Simulation summary

| crystal | symmetry | method | result |
|---|---|---|---|
| GdCu3(OH)6Cl3 | P-3m1 | r²SCAN+U | unsigned quadrupole coupling constant (QCC) of Cu 79.4 MHz; highest Cu NQR frequency 39.7 MHz; electric field gradient (EFG) Vzz at oxygen nuclei 9.19 ×10²¹ V/m²; η of the EFG at O 0.85; unsigned quadrupole coupling constant (QCC) of O 5.69 MHz; highest O NQR frequency 1.54 MHz |
| SrLaAgZn | P4mm | DFT-r2SCAN | unsigned quadrupole coupling constant (QCC) of La 7.32 MHz; highest La NQR frequency 1.57 MHz; electric field gradient (EFG) Vzz at silver nuclei -3.72 ×10²¹ V/m²; η of the EFG at Ag 0.00; electric field gradient (EFG) Vzz at zinc nuclei 0.38 ×10²¹ V/m²; η of the EFG at Zn 0.00 |
| CoNi2Sn4 | C2/m | DFT-r2SCAN | unsigned quadrupole coupling constant (QCC) of Ni 11.0 MHz; highest Ni NQR frequency 5.50 MHz |
| Sr2MgPt | Cmcm | DFT-r2SCAN | unsigned quadrupole coupling constant (QCC) of Mg 5.15 MHz; highest Mg NQR frequency 1.39 MHz |
| Sc2MgRh2 | Immm | DFT-r2SCAN | unsigned quadrupole coupling constant (QCC) of Mg 14.1 MHz; highest Mg NQR frequency 4.03 MHz; electric field gradient (EFG) Vzz at rhodium nuclei -12.5 ×10²¹ V/m²; η of the EFG at Rh 0.61 |
| SrMg2Ga | P4/nmm | DFT-r2SCAN | unsigned quadrupole coupling constant (QCC) of Ga 2.99 MHz; highest Ga NQR frequency 1.50 MHz |
| RbK2PuF6 | P21/c | r²SCAN+U | unsigned quadrupole coupling constant (QCC) of K 2.71 MHz; highest K NQR frequency 1.50 MHz |
| C10H6N2S2 | C2/c | r²SCAN+rVV10 | unsigned quadrupole coupling constant (QCC) of S 47.5 MHz; highest S NQR frequency 25.2 MHz |
| BaNi2InSn | P4/nmm | DFT-r2SCAN | unsigned quadrupole coupling constant (QCC) of In 29.2 MHz; highest In NQR frequency 4.87 MHz; electric field gradient (EFG) Vzz at tin nuclei 0.88 ×10²¹ V/m²; η of the EFG at Sn 0.00 |
| MnCu4Sn | F-43m | DFT-r2SCAN | unsigned quadrupole coupling constant (QCC) of Cu 35.1 MHz; highest Cu NQR frequency 17.5 MHz; electric field gradient (EFG) Vzz at tin nuclei 0.21 ×10²¹ V/m²; η of the EFG at Sn 0.00 |
| KSO3Cl | Pnma | DFT-r2SCAN | unsigned quadrupole coupling constant (QCC) of S 11.9 MHz; highest S NQR frequency 5.95 MHz; electric field gradient (EFG) Vzz at chlorine nuclei 28.9 ×10²¹ V/m²; η of the EFG at Cl 0.02; unsigned quadrupole coupling constant (QCC) of Cl 57.1 MHz; highest Cl NQR frequency 28.6 MHz |
| K2NaCa2TiSi7O19(OH) | P-1 | DFT-r2SCAN | unsigned quadrupole coupling constant (QCC) of Ti 9.86 MHz; highest Ti NQR frequency 2.08 MHz; electric field gradient (EFG) Vzz at hydrogen nuclei 3.58 ×10²¹ V/m²; η of the EFG at H 0.07; unsigned quadrupole coupling constant (QCC) of H 0.247 MHz; highest H NQR frequency 0.190 MHz |
| Cs4La3BiS8 | R-3m | r²SCAN+rVV10 | unsigned quadrupole coupling constant (QCC) of Bi 49.8 MHz; highest Bi NQR frequency 8.31 MHz |
| NbPt6Al | P4/mmm | DFT-r2SCAN | unsigned quadrupole coupling constant (QCC) of Al 0.371 MHz; highest Al NQR frequency 0.111 MHz |
| C7H5IO | P212121 | r²SCAN+rVV10 | unsigned quadrupole coupling constant (QCC) of I 1847 MHz; highest I NQR frequency 552 MHz |
| Nb4C2PS | P-6m2 | DFT-r2SCAN | unsigned quadrupole coupling constant (QCC) of S 5.66 MHz; highest S NQR frequency 2.83 MHz |
| ZrMnAs | Pnma | DFT-r2SCAN | unsigned quadrupole coupling constant (QCC) of Mn 15.0 MHz; highest Mn NQR frequency 4.29 MHz; electric field gradient (EFG) Vzz at arsenic nuclei 4.38 ×10²¹ V/m²; η of the EFG at As 0.55; unsigned quadrupole coupling constant (QCC) of As 32.9 MHz; highest As NQR frequency 17.3 MHz |
| KLiMn2Si4O12 | C2/m | r²SCAN+U | unsigned quadrupole coupling constant (QCC) of Li 0.053 MHz; highest Li NQR frequency 0.027 MHz; electric field gradient (EFG) Vzz at manganese nuclei 2.37 ×10²¹ V/m²; η of the EFG at Mn 0.20; unsigned quadrupole coupling constant (QCC) of Mn 18.9 MHz; highest Mn NQR frequency 5.63 MHz |
| LaSc2MgCu4 | R-3m | DFT-r2SCAN | unsigned quadrupole coupling constant (QCC) of Sc 26.5 MHz; highest Sc NQR frequency 5.68 MHz; electric field gradient (EFG) Vzz at magnesium nuclei -0.16 ×10²¹ V/m²; η of the EFG at Mg 0.00; unsigned quadrupole coupling constant (QCC) of Mg 0.749 MHz; highest Mg NQR frequency 0.225 MHz |
| Ta3Al2 | P4132 | DFT-r2SCAN | unsigned quadrupole coupling constant (QCC) of Al 3.59 MHz; highest Al NQR frequency 1.08 MHz |
| LiInGe2O6 | C2/c | DFT-r2SCAN | unsigned quadrupole coupling constant (QCC) of In 80.5 MHz; highest In NQR frequency 12.9 MHz; electric field gradient (EFG) Vzz at germanium nuclei -6.75 ×10²¹ V/m²; η of the EFG at Ge 0.46; unsigned quadrupole coupling constant (QCC) of Ge 32.0 MHz; highest Ge NQR frequency 5.24 MHz |
| LaCr6S8 | R-3 | DFT-r2SCAN | unsigned quadrupole coupling constant (QCC) of Cr 8.82 MHz; highest Cr NQR frequency 4.45 MHz |
| Pd4AlSb | Pnma | DFT-r2SCAN | unsigned quadrupole coupling constant (QCC) of Sb 158 MHz; highest Sb NQR frequency 45.7 MHz |
| HfZr2Co | Cmcm | DFT-r2SCAN | unsigned quadrupole coupling constant (QCC) of Zr 21.1 MHz; highest Zr NQR frequency 6.33 MHz; electric field gradient (EFG) Vzz at cobalt nuclei 7.66 ×10²¹ V/m²; η of the EFG at Co 0.08; unsigned quadrupole coupling constant (QCC) of Co 77.8 MHz; highest Co NQR frequency 16.7 MHz |
| Ti6PdAu | Pm-3 | DFT-r2SCAN | unsigned quadrupole coupling constant (QCC) of Pd 2.24 MHz; highest Pd NQR frequency 0.672 MHz |
| Ta2RuAu | I4/mmm | DFT-r2SCAN | unsigned quadrupole coupling constant (QCC) of Ru 57.9 MHz; highest Ru NQR frequency 17.4 MHz |
| C19H13Cl2NO2S | P-1 | r²SCAN+rVV10 | unsigned quadrupole coupling constant (QCC) of S 40.0 MHz; highest S NQR frequency 21.8 MHz |
| C11H11CaNO7 | P-1 | r²SCAN+rVV10 | unsigned quadrupole coupling constant (QCC) of N 3.52 MHz; highest N NQR frequency 2.73 MHz |
| NiCrSbO6 | P42nm | r²SCAN+U | unsigned quadrupole coupling constant (QCC) of Cr 21.7 MHz; highest Cr NQR frequency 11.8 MHz; electric field gradient (EFG) Vzz at antimony nuclei -6.63 ×10²¹ V/m²; η of the EFG at Sb 1; unsigned quadrupole coupling constant (QCC) of Sb 87.0 MHz; highest Sb NQR frequency 23.0 MHz |
| C20H12CuN2O4 | P21/c | r²SCAN+rVV10 | unsigned quadrupole coupling constant (QCC) of Cu 28.1 MHz; highest Cu NQR frequency 14.2 MHz |
| SrNiAl3 | Pnma | DFT-r2SCAN | unsigned quadrupole coupling constant (QCC) of Ni 8.90 MHz; highest Ni NQR frequency 4.94 MHz |
| LaCo2Al2B | P4/mmm | DFT-r2SCAN | unsigned quadrupole coupling constant (QCC) of Co 31.0 MHz; highest Co NQR frequency 6.54 MHz; electric field gradient (EFG) Vzz at aluminum nuclei -0.09 ×10²¹ V/m²; η of the EFG at Al 0.00; unsigned quadrupole coupling constant (QCC) of Al 0.334 MHz; highest Al NQR frequency 0.100 MHz |